First-principles data

alpha-cristobalite SiO$_2$ (101) surface carrying 4.9 × 10¹⁴ single silanols/cm², band of the bend of OH bonded to Si (mixed with the Si-O stretch of OH bonded to Si; motion of the slab's own bonds; 2 modes per cell) at the reacting site before the step O-H* + SiMe3Cl → O-SiMe2Cl* + CH4, 1.6 nm² supercell by rev-vdW-DF2 (remark: not checked against measurements) => IR band intensity per simulation cell (electric field along the surface normal) 22 km/mol
clean anatase TiO$_2$(101) surface, surface O atom (bonded to 2 Ti, and to Ti of the adsorbate; level with the adsorbate-free surface's top heavy atom; one of 2 alike) beside intact adsorbed TiCl4, areal coverage of 0.86 per square nanometer by HSE06 ΔSCF on r²SCAN+rVV10 geometries (remark: its lab check passed, but had no case like this) => O 1s binding energy (referenced to the vacuum level of the adsorbate-free surface, calibrated to one measured line) 535.83 eV, O 1s relative binding energy (substrate line set to zero) 0.19 eV
TaN (space group P-6m2), S hopping between interstitial positions, ground state S_N with the N atom pushed out, fast direction lying in (001), p(S$_2$) = 1 bar, infinite dilution, compound formation suppressed by RPBE + harmonic transition-state theory on rescaled r²SCAN geometries and vibrations (remark: not checked against measurements; the small cell strains the interstitial, raising its energy; the small cell strains the saddle, raising its energy; a lower path may have been missed) => log10 P (permeability in atoms/m/s, T = 100 °C) -124.6, log10 P (permeability in atoms/m/s, T = 400 °C) -61.4, log10 P (permeability in atoms/m/s, T = 800 °C) -32.1
an O vacancy with 2 N in place of 2 O beside it near the interface of amorphous ZrO2 on amorphous Al2O3, 0.1 Å into the amorphous Al2O3 from interface 1 by HSE06 (remark: one site in one model; involves a charge at which two N have bonded as N2 or its anion) => total spin moment in charge state +3 1 Bohr magnetons, largest atomic Hirshfeld spin population, on N, charge state +3 0.54 Bohr magnetons
alpha-Al$_2$O$_3$ (space group R-3c), Ge on the Al site adjacent to N on the O site, q = +1, S = 1/2, approximately C1 symmetry by PBEsol on HSE06 geometries => sum of Al atomic spin populations 0.03 electrons, sum of Ge atomic spin populations 0.00 electrons, sum of N atomic spin populations 0.72 electrons, sum of O atomic spin populations 0.26 electrons
Al(CH$_3$) adsorbed on the Cl-precovered (4.0 nm⁻²), Al/Rh-terminated RhAl(110) surface, 1.01 nm² surface supercell by rev-vdW-DF2 => q$_{Bader}$(ads) 1.26 e, change in work function due to adsorption 0.07 eV, harmonic ν$_{max}$ of the adsorbate 3003 cm-1
clean (-111) facet of m-HfO$_2$, gain peak (mostly the symmetric C-H stretch of CH3 bonded to N; the lower in wavenumber of 2 such) in the infrared difference spectrum (after less before, reacting groups only, field normal to the surface, 20 cm-1 line width) of the step SiMe2(NMe2)2 → SiMe2(NMe2)* + NMe2*, 1.3 nm² supercell by r²SCAN+rVV10 (remark: such values missed their lab check in r2SCAN+rVV10; the product may have lower forms) => harmonic normal-mode frequency 2909 cm-1
reaction Ru(chd)(CO)3* → Ru(CO)3* + chd* on Al-terminated RuAl(100) precovered with 6.2 CH3 per nm², 1.61 nm² cell, chd: 1,3-cyclohexadiene by optB88-vdW//rev-vdW-DF2 (remark: the same calculation in rev-vdW-DF2 missed its lab check on clean surfaces' barriers; DFT didn't follow the whole path) => activation energy (E$_a$) relative to the adsorbed reactant state 0.95 eV, saddle-point energy with respect to the gaseous reactant 0.06 eV